Calculated properties

SiGe:Zn (F-43m, N_Zn = 7.3×10²⁰ cm⁻³, 3.12% of Si sites), ordered alloy, periodic array of neutral dopants, at the undoped r2SCAN lattice, no spin-orbit coupling
functional: r2SCAN
remark: not checked against measurements; the band is ill-defined at some k-points; the Fermi level is uncertain
E_V − E_F: 0.396 eV
Fermi level position below the conduction band minimum: 0.996 eV

thermally driven molybdenum ALD on (111)-oriented Mo with (η5-C5H5)2MoH2, O₂ and H₂ pulsed in that order, doses: 10 Pa for 2 s then 100 Pa for 10 s then 100 Pa for 10 s, with 5 s purges
functional: a mean-field microkinetic model on optB88-vdW//rev-vdW-DF2 (worse than guessing on published processes)
remark: this model missed its lab check; the precursor already loosens a ligand as it lands; the model has no sink for the precursor's carbon, so any that stays limits growth; saturation is unsure, as dense layers rebuild the surface; self-limited growth
net Mo atom uptake per ALD cycle at 400 °C: 1.9 atoms/nm²